Calculated properties

DFT-PBEsol run on Cs₂PaF₇ in C2/c, (001) face, 13.9 Å film finished: electron affinity = 3.54 eV
HISS run on CsScS2 in P63/mmc, (11-20) surface, 5.7 Å film finished: electron affinity = 1.59 eV
HSE06@PBE run on InAlSb2 in R3m, (11-20) surface, 6.7 Å film finished: electron affinity = 4.40 eV
PBEsol+D3 run on HgSbP in P3m1, (11-20) surface, 3.8 Å film finished: electron affinity = 4.06 eV
r²SCAN+D4 run on Al₂NP in Cm, (010) face, 8.7 Å film finished: electron affinity = 3.86 eV
r²SCAN+SOC run on Ge₅Si in P2₁/m, (010) face, 8.0 Å film, hydrogen-capped finished: electron affinity = 3.13 eV
DFT-r2SCAN run on thortveitite-type Mn₂As₂O₇, (110) face, 10.4 Å film (remark: not the ground state) finished: electron affinity = 4.17 eV
EV93 run on HfPt₄S₄Se₆ in Cm, sheet, 1 layer finished: electron affinity = 4.20 eV
N12-SX run on CsLiTiF₆ in P312, (112̄0) face, 10.6 Å film finished: electron affinity = 3.73 eV
DFT-PBEsol run on wolframite-type ScTaO4 in P2/c, (110) surface, 11.0 Å film finished: electron affinity = 3.19 eV
r²SCAN+D4 run on Cd₃O₂Cl₂ in P2₁/c, (010) face, 10.1 Å film finished: electron affinity = 4.62 eV
DFT (LDA) run on Rb₂Au₂SeTe in Amm2, (010) face, 3.5 Å film (remark: doubtful: the cells may differ in a second way, such as a distortion that only some of them made, so their differences needn't come from the stated change) finished: electron affinity = 2.78 eV
DFT (LDA) run on Sn₃Se₂S₄ in P1̄, sheet, 1 layer finished: electron affinity = 5.48 eV
r²SCAN+rVV10 run on In2MnNiO6 in P21/c, (010) surface, 8.0 Å film finished: electron affinity = 5.05 eV
DFT (LDA) run on SrS3 in P-421m, (100) surface, 10.0 Å film finished: electron affinity = 4.06 eV
optB88-vdW run on Sn3GeS4Se4 in Pm, sheet, 2 layers finished: electron affinity = 5.70 eV